Simulation summary

Ir4Co (#166)
functional: GGA-PBEsol
volume: 13.4 Å³ per atom

Sc2TiAlO (#123)
functional: r²SCAN
volume: 15.7 Å³ per atom

Sb2N2TeSe (#2)
functional: rVV10
volume: 33.0 Å³ per atom

PtPd2In3 (#123)
functional: r2SCAN+SOC
volume: 17.5 Å³ per atom

TiNbAl2 (#123)
functional: PET-OMAD-S (machine-learned potential)
volume: 16.0 Å³ per atom

MgYPd4 (#216)
functional: mBEEF
volume: 17.5 Å³ per atom

Ir3Ga (#65)
functional: r2SCAN+SOC
volume: 14.2 Å³ per atom

Zn5SSe4 (R3m)
functional: GGA-PBEsol
volume: 21.7 Å³ per atom

FePd (#141)
functional: PET-OMat-S (machine-learned potential)
volume: 13.9 Å³ per atom

InGaAsSb (P4mm)
functional: r2SCAN+SOC
volume: 26.0 Å³ per atom

Mg2Si2P3As (#5)
functional: r²SCAN
volume: 21.4 Å³ per atom

Zr2N2O (#139), ε_biax = -0.8% in the (001) plane
functional: GGA-PBEsol
volume: 17.4 Å³ per atom